Simulation summary

PBEsol ΔSCF on HSE06 geometries predicts that a Ge atom (bonded to 1 O at 1.82 Å and 2 Ge at 2.44 to 2.47 Å; 2.0 Å from the defect's centre; 0.8 Å into the Ge from the interface) at interstitial H (charge -1; 1.0 Å into the amorphous GeO2 from the interface) in a stack of GeO2 on Ge(001) (remark: atoms' shifts narrowly missed their lab check; one small model of the interface; includes a wider rearrangement of the stack; atoms move off their sites; the H stays a proton, with its electrons on the stack's own atoms) has a Ge 2p XPS chemical shift from the mean binding energy inside the defect-free germanium of -0.72 eV, a germanium 2p chemical shift excluding final-state screening, referred to the average photoemission line inside the Ge without the defect of -1.03 eV and a contribution of final-state effects to ΔE<sub>B</sub>(Ge 2p), measured from the mean E<sub>B</sub> inside the Ge without the defect of 0.31 eV.

HSE06 ΔSCF predicts that a Ge atom (bonded to 3 Si at 2.40 to 2.66 Å and 1 Ge at 2.45 Å; 2.1 Å from the defect's centre; 6.6 Å into the Si0.5Ge0.5 from the interface) at a Ge vacancy (charge -2; 7.8 Å into the Si0.5Ge0.5 from the interface) in a stack of coherent epitaxial Si<sub>0.5</sub>Ge<sub>0.5</sub> film on Si(001) (remark: atoms' shifts narrowly missed their lab check; one small model of the interface) has a defect-induced shift in the Ge 2p binding energy of the same atom of -0.87 eV.

r2SCAN ΔSCF gives a Rh-on-Ge substitution in rutile germanium oxide (charge -1, atom: Ge with 6 O at 1.84 to 1.92 Å, 2.9 Å from the defect) (remark: such values missed their lab check) a Ge 2p core-level shift (CLS) referenced to the ideal bulk crystal of -0.60 eV, an initial-state component of the germanium 2p XPS chemical shift, referenced to the defect-free host of -0.56 eV and a final-state term of the Ge 2p CLS (referenced to the defect-free bulk) of -0.04 eV.